Simulation summary

We ran G₀W₀@r²SCAN on HgGa$_2$Se$_2$ (R$\bar{3}$m) and found that its one-shot GW band gap is 2.09 eV.
We ran r²SCAN+U on HfVO$_4$ (P2/c) and found that its average linear thermal expansion coefficient at 300 K from r2SCAN+U in the full quasi-harmonic approximation is 6.7 ppm/K and its r²SCAN+U fraction of the positive part of CTE(300 K) compensated by modes with γ$_i$ < 0 is 0.00 %.
We ran r²SCAN on Mg$_7$SiN$_6$ (Ibam) and found that its crystal density is 2.96 g/cm3, its energy relative to the most stable decomposition products is 83 meV atom⁻¹ and its cohesive energy (E$_{coh}$) is 4.21 eV atom⁻¹.
When Y$_3$Au$_2$Ga$_3$ (Cmcm) is calculated with r²SCAN, the atomic volume is 21.4 Å³/atom.
We ran r²SCAN+rVV10 on Ba$_3$LaO$_4$ (C2/m) and found that its crystal density is 6.48 g/cm3, its energy relative to the most stable decomposition products is 11 meV atom⁻¹, its cohesive energy (E$_{coh}$) is 5.71 eV atom⁻¹ and its electronic DOS g(E$_F$) is 0.22 per eV per atom.
When Nb$_{36}$OsSi$_{23}$ (Pmm2) is calculated with r²SCAN, the enthalpy of formation is -0.68 eV atom⁻¹.
When Bi$_2$Ti$_4$O$_{11}$ (110) (C2/m) is calculated with r²SCAN, the IP is 6.38 eV.
We ran r²SCAN on the (210) surface of U2Ru2Sn (P4/mbm) (remark: perhaps lowered by a distortion) and found that its surface energy is 1.27 J m-2.
When Mo$_8$O$_{15}$ (Pmm2) is calculated with r²SCAN+U, the atomic volume is 12.1 Å³/atom.
When double perovskite Sr$_2$YSbO$_6$ is calculated with r²SCAN, the net magnetization is 0.00 μ_B/atom.
We ran r²SCAN on Al$_2$Ti$_7$O$_{15}$ (001) (C2/m) and found that its r²SCAN adsorption energy of F is -3.007 eV.
When Pb$_3$CoSn$_{12}$Te$_{16}$ (10$\bar{1}$1) (R3m) is calculated with r²SCAN+rVV10, the surface energy is 0.45 J m-2.
We ran r²SCAN+rVV10 on MnCd$_{15}$Sn$_{16}$As$_{24}$P$_8$ (P1) and found that its crystal density is 5.44 g/cm3, its energy relative to the most stable decomposition products is 11 meV atom⁻¹, its cohesive energy (E$_{coh}$) is 3.00 eV atom⁻¹ and its electronic DOS g(E$_F$) is 0.00 per eV per atom.
We ran r²SCAN on MnCo$_4$Ga$_5$ (P4/mmm) and found that its bulk elastic modulus is 154 GPa.
When HoNiGe$_3$ (131) (Cmmm) is calculated with RPBE, the N adsorption energy (RPBE) is 0.18 eV.
When wurtzite ZnO (P63mc) is calculated with r²SCAN, over all directions, the conduction-band effective mass is 0.21 m0. In the lab, it shows an electron mass of 0.27 m_e (hexagonal, 300 K).
When chalcopyrite MgSiAs$_2$ (110) is calculated with r²SCAN (remark: on (110), with the saddle 0.33 eV below the gas), the energy barrier for dissociating gaseous NH$_3$ on the surface (r²SCAN) is 0.00 eV.
We ran r²SCAN on Ag$_3$PSe$_4$ (Pmn2$_1$) and found that its crystal density is 5.71 g/cm3, its energy relative to the most stable decomposition products is 2 meV atom⁻¹ and its cohesive energy (E$_{coh}$) is 2.92 eV atom⁻¹.
We ran BEEF-vdW, on RPBE's structures on ScTiSb (001) (P4/nmm) and found that its BEEF-vdW oxygen adsorption energy E$_{ads}$ is -1.36 eV.
We ran r²SCAN on a dilute V solute in β-Nb2C (P-31m) and found that its enthalpy of dissolution per V atom is 0.18 eV, its dissolution energy of vanadium at saturation is 0.39 eV and its misfit volume of V is -4.3 Å^3.
We ran r²SCAN on a neutral Ca vacancy defect in CaPtZn$_2$ (Pnma) (Ca-rich regime) and found that its defect formation enthalpy ΔH$_f$ is 2.39 eV.
We ran r²SCAN on Hf$_6$CN$_2$ (P$\bar{3}$1m) and found that its shear modulus of elasticity is 82 GPa and its modulus of elasticity is 212 GPa.
We ran r²SCAN on FeAlSi (I4mm) and found that its atomic volume is 12.1 Å³/atom.
We ran r²SCAN on CaTa$_3$S$_6$ (P6$_3$/mcm) and found that its enthalpy of formation is -1.54 eV atom⁻¹.